{"compound": "Ag6Pt4F", "space_group": "P2/m, monoclinic", "method": "DFT-PBEsol", "enthalpy of formation [eV/atom]": -0.1}
{"compound": "V3Pb4KO12", "space_group": "P-3, trigonal", "method": "DFT-HSE06", "enthalpy of formation [eV/atom]": -2.0}
{"compound": "Au4Ti5", "space_group": "C2/m, monoclinic", "method": "DFT-r2SCAN", "enthalpy of formation [eV/atom]": -0.4}
{"compound": "TiFeCoSi", "space_group": "R-3m", "method": "DFT-r2SCAN", "enthalpy of formation [eV/atom]": -0.6}